compound; system; functional; remark; result
InGaZnO4 (amorphous, low density, 5.53 g/cm³); "O atom (bonded to 1 In, 1 Ga and 2 Zn; to 1 Ga and 2 Zn without the defect; 3.53 Å from the defect) at an O vacancy (charge 0; the missing O was bonded to 1 In, 2 Ga and 1 Zn; nearest metals Ga at 1.7 Å, Zn at 1.8 Å, In at 2.4 Å, Ga at 2.5 Å and Ga at 3.4 Å)"; r²SCAN; "such values missed their lab check; a learned potential made the glass; the sign means little, as η is near 1"; "¹⁷O C_Q 3.20 MHz; asymmetry parameter η of the electric field gradient tensor 0.95"
(101)-oriented α-cristobalite SiO2 with a single-silanol surface concentration of 4.9 × 10¹⁴ cm⁻²; "C atom (in C9H16HfN2; bonded to H, 2 C and Hf; one of 5 alike) of the adsorbed product of the step O-Hf(C5H5)(NMe2)2* + H → O-Hf(C5H5)(NMe2)(NMeCH2)* + H2 (earlier: HfCp(NMe2)3 binds at O-H and loses NMe2 as HNMe2), coverage 0.61 per nm²"; HSE06 ΔSCF on r²SCAN+rVV10 geometries; "not checked against measurements; the product may have lower forms"; ΔEB(C 1s) vs. C bonded to H, 2 C and Hf in HfCp(NMe2)3(g) 0.28 eV